* KSbS2 [C2/c]: DFT-PBEsol mean nearest-neighbour (NN) distance of potassium for a coordination number of 6 3.180 Å